Simulation summary

According to BLYP, VSnS4 (space group P2_1/c) has an average DOS within approximately ±0.4 eV of the Fermi level of 0.459 states/eV per atom, a spin polarization around the Fermi energy of 31.51 % and a largest local spin magnetic moment μ_spin of 1.357 μB.
According to AM05, neutral antisite Si on the C sublattice (site 3 of 3) in silicon carbide (SiC) (space group Imm2) (30-atom host supercell) has an average DOS within approximately ±0.4 eV of the Fermi level of 0.144 states/eV per atom.
According to r²SCAN, substitutional Fe on the vanadium site in Zr2VCN2 (space group P3m1) (1 in every 4 substituted) has an average DOS within approximately ±0.4 eV of the Fermi level of 0.271 states/eV per atom, a spin polarization around the Fermi energy of 1.41 %, a cell spin magnetic moment of 3.612 μB and a largest local spin magnetic moment μ_spin of 2.465 μB.
According to r²SCAN, substitutional Mo on the Ti site (site 2 of 4) in Ti7CuAl6 (space group P2/m) (1 in every 14 substituted) has an average DOS within approximately ±0.4 eV of the Fermi level of 0.815 states/eV per atom.
At the r²SCAN level, substitutional Sc on the Ti site (10-fold site) in Ti3Cu4 (space group I4/mmm) (1 in every 15 substituted) shows an average DOS within approximately ±0.4 eV of the Fermi level of 0.494 states/eV per atom, a spin polarization around the Fermi energy of 5.32 %, a cell spin magnetic moment of 1.639 μB and a largest local spin magnetic moment μ_spin of 0.356 μB.
According to HSE03+SOC, substitutional Ag on the Ti site (site 2 of 3) in Ti3WAl2C2 (space group P3m1) (1 in every 12 substituted) has an average DOS within approximately ±0.4 eV of the Fermi level of 0.347 states/eV per atom.
At the LDA level, neutral antisite Se on the S sublattice (next to 2 Ta and 1 W) in Ta3WS6Se2 (space group Imm2) (24-atom host supercell) shows an average DOS within approximately ±0.4 eV of the Fermi level of 0.532 states/eV per atom.
At the TM level, La3YPt8 (space group Cm) (remark: doubtful: the average over energy may be far from the value at the Fermi level itself, and can even change the other way) shows an average DOS within approximately ±0.4 eV of the Fermi level of 0.508 states/eV per atom.
At the HSE level, neutral antisite Al on the Ru sublattice (next to 8 Al, 1 Ni and 5 Ru) in Ru2NiAl2 (space group I4mm) (25-atom host supercell) shows an average DOS within approximately ±0.4 eV of the Fermi level of 0.518 states/eV per atom.
At the r²SCAN level, Ni substituting for Si in V5MnSi2 (space group P-4m2) (1 in 8) shows an average DOS within approximately ±0.4 eV of the Fermi level of 0.869 states/eV per atom.
According to r²SCAN, substitutional Mo on the W site in W2Cr2CN3 (space group P-6m2) (x_Mo = 12.5%) has an average DOS within approximately ±0.4 eV of the Fermi level of 0.555 states/eV per atom.
At the LDA level, NpS2 (space group P4/nmm) shows an average DOS within approximately ±0.4 eV of the Fermi level of 1.968 states/eV per atom, a spin polarization around the Fermi energy of 83.67 % and a largest local spin magnetic moment μ_spin of 3.282 μB.